Computed values

r²SCAN predicts that orthorhombic YAgInSn (#47) has an interband ε_2 at 3 eV of 10 and an interband ε_2 at 5 eV of 6.8.

r²SCAN predicts that Pd6Cu2Zn (Fmmm) has a Pd 4d orbital occupancy per atom of 9.4, a DOS-weighted average of E − E_F over occupied Pd 4d states of -2.47 eV, a Cu 3d orbital occupancy per atom of 9.8, a DOS-weighted average of E − E_F over occupied Cu 3d states of -2.12 eV, a Zn 3d orbital occupancy per atom of 10 and a DOS-weighted average of E − E_F over occupied Zn 3d states of -6.94 eV.

r²SCAN predicts that orthorhombic Pd5PtIn2 (#55) has a DOS at the Fermi level (SOC included) of 0.73 per eV per atom.

r²SCAN gives hexagonal ErNiAl (#189) a wavelength of the reflectance dip of 690 nm and a reflectivity at the dip of 48 %.

HSE predicts that cubic NaMgIrH6 (#215) has a calculated band gap of 4.83 eV.

r²SCAN+rVV10 predicts that Fr4NaCl5 (R-3m) has a NN Na–Cl separation of 3.01 angstrom and a NN Fr–Cl separation of 3.49 angstrom.

r²SCAN gives orthorhombic SrAu10Bi (#47) a formation energy per atom of -0.21 eV atom⁻¹.

r²SCAN+U+rVV10 predicts that monoclinic In2CrF6 (#12) has a NN Cr–F separation of 1.90 angstrom and a NN In–F separation of 2.15 angstrom.